{"formula": "LaMgGe2", "sg": "P4/mmm, #123", "xc": "HSE06 hybrid DFT", "formation energy [eV atom⁻¹]": -0.49}
{"formula": "BeBaGeO4", "sg": "Cm, #8", "xc": "HSE06 hybrid DFT", "computed band gap Eg [eV]": 5.80}
{"formula": "pyrochlore Sc2Si2O7", "sg": "Fd-3m, #227", "case": "under 4 GPa", "xc": "HSE06 hybrid DFT", "wavenumber of the lowest-lying optical phonon at the Brillouin zone centre (negative if imaginary) [cm-1]": 36.11}
{"formula": "Co4As4SeS3", "sg": "R3, #146", "xc": "DFT (PBEsol)", "volume [Å³ per atom]": 14.2}
{"formula": "Ba2Li3Ge", "sg": "R-3m", "case": "on the lattice of Ba2Mg3Ge", "xc": "SCAN+rVV10", "density of states N(E) averaged over approximately EF ± 0.2 eV [states/eV per atom]": 1.068}
{"formula": "Pt2Ru2Ti3HfSb4", "sg": "C2, #5", "xc": "DFT-LDA", "computed band gap Eg [eV]": 0.76}
{"formula": "CuPdSr2", "sg": "R3m, #160", "xc": "DFT-LDA", "formation energy [eV atom⁻¹]": -0.32}
{"formula": "WZr3Si2", "sg": "Fmm2, #42", "xc": "HSE06 hybrid DFT", "remark": "without LO-TO splitting", "highest phonon wavenumber at q = 0 (without LO–TO splitting) [cm-1]": 394}